interstitial O near the interface of amorphous HfO2 on amorphous InGa3Zn2O8, 0.2 Å into the amorphous InGa3Zn2O8 from interface 1, bonded to 1 Hf + 1 O + 1 Zn at charge 0, bonded to 1 Hf + 1 In + 1 Zn at charge -2 by DFT-r2SCAN (remark: one site in one model; a metastable level in HSE06; the glass itself may hold the carrier; includes a wider rearrangement of the stack; the defect moves or rebonds away from this site; not converged with the cell's size; its depth differs with its charge; the same calculation in HSE06 missed its lab check) → E(-1/-2) − E_V, with E_V of amorphous InGa3Zn2O8 0.91 eV
C on O's site near the interface of amorphous Al2O3 on amorphous InGa3Zn2O8, 1.0 Å into the amorphous InGa3Zn2O8 from interface 1 by HISS (remark: one site in one model; a metastable level in HSE06; the glass itself may hold the carrier; a nearby site is lower; a lower state of another sort isn't counted; includes a wider rearrangement of the stack; an unsure charge correction; the same calculation in HSE06 missed its lab check) → E(+4/+3) − E_V, with E_V of amorphous InGa3Zn2O8 3.22 eV